First-principles data

At the DFT-PBEsol level, GaBPSb (P3m1) (at 6 GPa) shows a volume change of -5.620 %. According to DFT-PBEsol, CuAl2-type AgIn2 (at p = 1 GPa) has a volume change of -1.437 %. At the DFT-PBEsol level, α-Zr2N2S (at p = 4 GPa) shows a volume change of -2.226 %. At the DFT-PBEsol level, ordered AlAs0.5Sb0.5 (#115) (at p = 4 GPa) shows a volume change of -5.573 %.